{"formula": "rock-salt SnAs", "xc": "DFT-r2SCAN", "mean force-constant self-term for Sn [N/m]": 67, "mean force-constant self-term for As [N/m]": 72}